DFT results

We ran r2SCAN+D3(BJ)-ATM on SrZnSn (P-6m2) and found that its density of states within about 0.2 eV of the Fermi level is 0.369 states/eV per atom.
When Ruddlesden–Popper Sr3V2O7 (I4/mmm) is calculated with DFT-PBEsol, the density of states within about 0.4 eV of the Fermi level is 0.301 states/eV per atom, the spin polarisation near the Fermi level is 2.00 % and the largest spin moment on one atom is 0.045 μB.